Simulation summary

Within RPBE//rev-vdW-DF2, atomic hydrogen adsorbed on the Ir(211) surface at a cyclopentadienyl precoverage of 2.2 nm⁻² (1.82 nm² of surface per periodic cell) (remark: the same calculation in rev-vdW-DF2 missed its lab check on clean surfaces; the clean surface's cell may differ in width) is found to have a change in adsorption energy from the clean surface (positive if weaker) of 0.20 eV.